r2SCAN+rVV10 predicts that ordered Mg0.2Cd0.8Se (I-4, No. 82) has an average on-site force constant of Mg of 98 N/m, an average on-site force constant of Cd of 90 N/m and an average on-site force constant of Se of 118 N/m.
r2SCAN+rVV10 gives Ba3Sb2O (Pbam, No. 55) an average on-site force constant of Ba of 70 N/m, an average on-site force constant of Sb of 74 N/m and an average on-site force constant of O of 68 N/m.
r²SCAN gives ordered Sr0.5Ca0.5GaN (P4mm, No. 99) an average on-site force constant of Sr of 138 N/m, an average on-site force constant of Ca of 88 N/m, an average on-site force constant of Ga of 136 N/m and an average on-site force constant of N of 162 N/m.
r²SCAN gives spinel MgRh2O4 an average on-site force constant of Mg of 168 N/m, an average on-site force constant of Rh of 511 N/m and an average on-site force constant of O of 236 N/m.
r²SCAN predicts that Ba3MgRhO6 (R-3c, No. 167) has an average on-site force constant of Ba of 109 N/m, an average on-site force constant of Mg of 115 N/m, an average on-site force constant of Rh of 514 N/m and an average on-site force constant of O of 137 N/m.
r²SCAN predicts that D024 ZrPd3 has an average on-site force constant of Zr of 131 N/m and an average on-site force constant of Pd of 138 N/m.
r²SCAN predicts that YAgCr2O8 (I-4, No. 82) has an average on-site force constant of Ag of 55 N/m, an average on-site force constant of Y of 144 N/m, an average on-site force constant of Cr of 907 N/m and an average on-site force constant of O of 247 N/m.
r2SCAN+rVV10 predicts that Ca2LaInTe4 (P2/m) has an average on-site force constant of Ca of 57 N/m, an average on-site force constant of La of 87 N/m, an average on-site force constant of In of 37 N/m and an average on-site force constant of Te of 63 N/m.
r²SCAN gives KSbO2 (C2/c, No. 15) an average on-site force constant of K of 42 N/m, an average on-site force constant of Sb of 328 N/m and an average on-site force constant of O of 168 N/m.
r2SCAN+U predicts that Ba3MnSb2O9 (C2/c, No. 15) has an average on-site force constant of Ba of 84 N/m, an average on-site force constant of Mn of 144 N/m, an average on-site force constant of Sb of 608 N/m and an average on-site force constant of O of 176 N/m.
r²SCAN predicts that Ca2InRhO6 (P21/c, No. 14) has an average on-site force constant of Ca of 117 N/m, an average on-site force constant of In of 249 N/m, an average on-site force constant of Rh of 554 N/m and an average on-site force constant of O of 170 N/m.
r²SCAN predicts that IrN2 (P21/c) has an average on-site force constant of Ir of 640 N/m and an average on-site force constant of N of 406 N/m.